Simulation summary

Calculations on the recoil ejection of Ir from the surface of bare Ir(100) (kick along the outward normal to the Ir atom, which has 8 Ir-Ir bonds to the surface and is outermost, 1.18 nm² cell at 0 K) with r2SCAN molecular dynamics (remark: this method missed its lab check on differences between elements' cohesive energies; from the kinematics of one elastic head-on hit from behind, so not a sputtering threshold) yield a minimum He ion energy to give the threshold recoil of 107 eV, a minimum Ne ion energy to give the threshold recoil of 24.9 eV, a minimum Ar ion energy to give the threshold recoil of 15.0 eV, a minimum Kr ion energy to give the threshold recoil of 10.1 eV, a minimum Xe ion energy to give the threshold recoil of 8.88 eV and a minimum electron energy to give the threshold recoil of 503 keV.